DFT results

* anatase polymorph of TiO<sub>2</sub> with 1 O-site vacancy and substitution of 2 Ti by Gd per 12 formula units, lowest-energy config. found, stress σ = 0, s.g. P1, ideal anatase axes a ≤ b: r2SCAN+rVV10 (remark: this method missed its lab check; the anatase cell is partly reconstructed) a-axis soft-mode frequency 228 cm⁻¹, wavenumber of the soft transverse optical phonon polarised along b 127 cm⁻¹, frequency of the c-polarised soft phonon 304 cm⁻¹, relative weight of the soft mode in the phonon part of the permittivity (E ∥ a) 0.08, fractional soft-mode contribution to ε<sub>ion</sub> along b 0.11, soft-mode fraction of the ionic dielectric constant along c 0.09